First-principles data

MgCo4In (F-43m)
functional: r2SCAN meta-GGA
DOS(E_F): 0.86 per eV per atom

SrAgAl3 (I4mm)
functional: r2SCAN meta-GGA
average volume per atom: 22 Å^3/atom

Mg3Rh4Sb (R-3m)
functional: r2SCAN meta-GGA
electric field gradient V_zz at Sb: -3.54 ×10²¹ V/m²
η_Q(Sb): 0.00
modulus of the antimony nuclear quadrupole coupling e²Qq/h: 46.4 MHz
position of the highest-frequency peak in the antimony NQR spectrum: 13.9 MHz

BaHf4S8 (R-3m)
functional: r2SCAN+rVV10
Re(ε) at 633 nm: 4.6
Im(ε) at 633 nm: 0.17

Zr4AuC2 (Cmcm)
functional: r2SCAN meta-GGA
optical absorption per unit volume of a small spherical particle in water between 400 and 700 nm: 17 μm²/μm³
optical absorption per unit volume of a small spherical particle in water between 700 and 1350 nm: 6.6 μm²/μm³

CaCu2Zn4 (I4/mmm)
functional: r2SCAN meta-GGA
electric field gradient V_zz at Ca: -0.57 ×10²¹ V/m²
η_Q(Ca): 0.00
modulus of the calcium nuclear quadrupole coupling e²Qq/h: 0.564 MHz
position of the highest-frequency peak in the calcium NQR spectrum: 0.121 MHz
electric field gradient V_zz at Cu: -2.33 ×10²¹ V/m²
η_Q(Cu): 0.00

Rb3KTl2F6 (C2/m)
functional: r2SCAN meta-GGA
average QTAIM charge of Rb: 0.88 e
average QTAIM charge of K: 0.88 e
average QTAIM charge of Tl: 0.82 e
average QTAIM charge of F: -0.86 e

Ag7IrF12 (P-1)
functional: HSE06 hybrid DFT
largest unsigned sphere-projected magnetic moment among iridium sites: 0.53 μ_B
largest unsigned sphere-projected magnetic moment among silver sites: 0.26 μ_B

HfTa2Se4S2 (Pm)
functional: r2SCAN+rVV10
density of states at the Fermi level with spin-orbit coupling: 0.23 per eV per atom

C17H16O4S (Cc)
functional: r2SCAN+rVV10
NN H–O separation: 0.98 Å
NN C–H separation: 1.08 Å
NN C–O separation: 1.20 Å
NN C–C separation: 1.38 Å
NN C–S separation: 1.76 Å

Sr3Ni4As4 (Immm)
functional: r2SCAN meta-GGA
reflectance dip wavelength: 600 nm
reflectance at the dip: 40 %

K6OTe2 (P-3m1)
functional: r2SCAN+rVV10
E_form: -1.2 eV per atom

NdAu2Ge2 (I4/mmm)
functional: r2SCAN meta-GGA
average volume per atom: 20 Å^3/atom

Ta5Ru3 (Cmmm)
functional: r2SCAN meta-GGA
NN Ta–Ru separation: 2.72 Å
NN Ta–Ta separation: 2.76 Å

LaYRu2Sn2 (Cm)
functional: r2SCAN meta-GGA
average QTAIM charge of La: 1.29 e
average QTAIM charge of Y: 1.62 e
average QTAIM charge of Ru: -1.12 e
average QTAIM charge of Sn: -0.33 e

CsCuCdF6 (Imma)
functional: r2SCAN shifted to the HSE06 gap
index of refraction along a at a wavelength of 589 nm: 1.80
index of refraction along b at a wavelength of 589 nm: 1.66
refractive index n in the crystallographic c direction at λ = 589 nm: 1.68